amorphous InGaZnO4 of low density (5.24 g/cm³), O atom (bonded to 1 In, 1 Ga and 2 Zn; 3.50 Å from the defect) at interstitial H (charge -1; as H on metal; nearest metals In at 1.8 Å, In at 2.9 Å, Zn at 3.3 Å, In at 3.4 Å and Zn at 3.5 Å) | LAK on r²SCAN geometries (remark: such values missed their lab check; a learned potential made the glass; usually not the lowest form at this charge) | quadrupole coupling C_Q of ¹⁷O 1.38 MHz